First-principles data

gaseous Sb(OH)(OiPr)2, name: hydroxodiisopropoxoantimony | ωB97M-V//ωB97X-D3(BJ) | change in the cation's energy on relaxing from the neutral's geometry: -0.57 eV
ferroelectric Pca2_1 Hf0.5Zr0.5O2(111) film sandwiched between Ru(0001) electrodes under short-circuit conditions, 6 cation planes thick, ordered alloy, hcp Ru strained to fit the film, abrupt single-domain model, polarization counted from cubic fluorite, with Al in place of the metal of the electrode's first plane at its top interface, at the bottom electrode | TASK on r2SCAN+rVV10 geometries (remark: the same calculation in r2SCAN+rVV10 missed its lab check; includes any change in the interface's bonding) | change in the electron barrier on polarization switching (pointing away from the electrode minus toward it): -0.32 eV
amorphous In-Ga oxide (In:Ga = 2:1), In atom (bonded to 5 O at 2.07 to 2.32 Å), defect-free, quenched sample 5 | r2SCAN meta-GGA (remark: such values missed their lab check, which had only other elements; a learned potential made the glass) | quadrupole coupling C_Q of ¹¹⁵In: 143 MHz | field-gradient asymmetry η: 0.88
alpha-quartz silica, Al_Si-B_Si associate, lowest-energy structure taken separately for each charge | DD-r2SCAN (remark: the pair may not be bound; not checked against measurements) | transition level above valence band (-1/-2): 5.52 eV | pressure coefficient of the transition level's height above the valence band (-1/-2): -24 meV/GPa | pressure coefficient of the transition level's depth below the conduction band (-1/-2): 153 meV/GPa
F⁻-induced rupture of the Si–Si bond in the model silicon cluster SiHF2-SiH3 in water with NH4⁺ present, 3 additional explicit water molecules, 1 M preassociated etchant, associative pathway | DLPNO-CCSD(T)/CBS//B3LYP-D4 plus ωB97M-V/SMD solvation (remark: this method missed its lab check; in ωB97M-V/SMD it lies below a neighboring minimum, so is no barrier from that side) | Gibbs energy of the third transition state relative to the separated reactants (2 H transfers, 25 °C): 42.6 kJ/mol
Ta-doped MgZnO2 (Pmc2₁), 6.25% Ta_Mg, 1.3×10²¹ cm⁻³, ordered alloy, periodic array of neutral dopants, at the undoped r2SCAN lattice, site symmetry 1, no spin-orbit coupling | TASK on r2SCAN geometries (remark: not checked against measurements; another form is close in energy, and other methods may prefer it; one dopant per cell can't show mixed charge states) | number of free electrons per dopant: 1
bare Rh(100) following hydrogen adsorption, 3.5 × 10¹⁴ cm⁻² H added, surface area of 1.15 nm² per cell | rev-vdW-DF2//r2SCAN+rVV10 (remark: r2SCAN+rVV10 missed its lab check on level shifts) | work function: 5.50 eV | change in work function from the unmodified surface: 0.12 eV
4H-silicon carbide, B_C-Mg_Si associate, on the hexagonal C and hexagonal Si sites, magnetic moment 0 μB in the +3 charge state and 1 μB in the +2 state, metastable configuration at charge +2 | HSE06 hybrid DFT (remark: it has rearranged away from the named sites; the same atoms are lower as another defect; one charge is never the lowest (negative U)) | transition level above valence band (+3/+2): 1.31 eV | transition level below conduction band (+3/+2): 1.83 eV
product-side complex on the gas-phase silylation pathway from HfF4 + Si2Cl6 to Hf(SiCl3)F3 + SiCl3F, S = 0 | PW6B95-D3(BJ)//ωB97X-D3(BJ) (remark: not checked against measurements) | enthalpy at 298 K relative to the separated reactants: 28.0 kJ/mol
ordered Hf0.5Zr0.5O2 [Pc], F_O-Ti_Hf associate, polar orthorhombic polymorph, (001) planes occupied alternately by hafnium and zirconium, defect of net charge +1 at the oxygen position 2.04 to 2.13 Å from 2 Hf and 2.17 Å from 1 Zr | r2SCAN meta-GGA (remark: such values missed their lab check) | initial-state O 1s binding-energy shift from the perfect crystal (one atom 5.0 Å from the defect's centre): 0.29 eV
SnO2(110) (rutile, initially clean) + 1.6 HBr(ads) per nm², surface area of 1.29 nm² per cell | r2SCAN+rVV10 (remark: from a provisional projection; sensitive to the slab's thickness) | mean ICOHP of the intact back bonds to Sn before the modification (surface O bonded to 1 H of the added atoms): -6.07 eV | mean ICOHP of the intact back bonds to Sn after the modification (surface O bonded to 1 H of the added atoms): -4.17 eV
N on O's site in amorphous Ga-Zn oxide (Ga:Zn = 1:1), charge +1, as N bonded to an O, with O bonded to Ga at 1.86 Å, Zn at 2.29 Å, and N bonded to Zn at 1.88 Å, Ga at 1.88 Å, Zn at 2.12 Å | r2SCAN meta-GGA (remark: a learned potential made the glass; the holes would rather be in the valence band) | O-N bond length: 1.502 Å | highest harmonic wavenumber of the defect's atoms, with the host held: 830 cm-1 | Bader charge of that O: -0.88 e | Bader charge of that N: -0.91 e
WBr5(g) + 13/4 SiH2Cl2(g) → WSi2(s) + 5/4 SiBr4(g) + 13/2 HCl(g) | CCSD(T) with measured sublimation enthalpies and rev-vdW-DF2's formation energy of the solid | reaction enthalpy at 298 K: 0.09 eV
amorphous In-Zn oxide (In:Zn = 2:1), 12 non-hydroxyl O atoms (those within 4 Å of the defect) at interstitial H (charge +1; as a hydroxyl; nearest metals Zn at 2.3 Å, In at 2.6 Å, In at 2.7 Å, In at 2.7 Å and In at 2.8 Å) | r2SCAN meta-GGA (remark: not checked against measurements; a learned potential made the glass; the structure isn't a minimum in HSE06; without the cell's charged background, about 0.2 eV higher per unit of positive charge) | mean initial-state O 1s binding-energy shift (relative to the same atoms without the defect): 0.06 eV
reaction AlH(CH3)2* → AlH(CH3)* + CH3* on Al-terminated γ-TiAl(110) precovered with 17.5 Al per nm², in-plane cell area 1.37 nm² | optB88-vdW//rev-vdW-DF2 (remark: the same calculation in rev-vdW-DF2 missed its lab check on clean surfaces' barriers; an adsorbed state may be short-lived; the barrier may be far too high, as the top wasn't joined to the reactant; no saddle, as the path falls straight to the products) | energy of the proposed path's top above the adsorbed reactant: 0.52 eV
HfO2/SiO2/Si(001), Hf atom (bonded to 7 O at 1.95 to 2.48 Å; 2.5 Å from the defect's centre; 4.7 Å into the amorphous HfO2 from the SiO2/HfO2 interface nearest the channel's upper face) at an O vacancy (charge +2; 4.5 Å into the amorphous HfO2 from the SiO2/HfO2 interface nearest the channel's upper face) in a stack | HSE06 ΔSCF (remark: atoms' shifts narrowly missed their lab check; one small model of the interface; includes a wider rearrangement of the stack; without the defect, a final state kept from drawing electrons into an empty level; a final state kept from drawing electrons into an empty level; the frozen core made Hf's shifts 21% too large in test molecules) | core-level Hf 4f binding-energy shift (relative to the same atom without the defect): -0.25 eV